Computed values

Calculations on ScCo₂Ga₄ [#166] with optPBE-vdW yield an E_form of -0.36 eV per atom.